{"compound": "Y6C3Se2S", "space_group": "C2/m", "system": "at 1.5 GPa", "method": "vdW-DF3-opt1", "DOS near E_F (about ±0.4 eV) [states/eV per atom]": 0.149}
{"compound": "W₂ReV₃P₆", "space_group": "P-31m", "method": "SOGGA", "DOS near E_F (about ±0.4 eV) [states/eV per atom]": 0.424, "E_mix (ref. VWP₂ and VReP₂, both P-3m1) [meV/atom]": -8.474}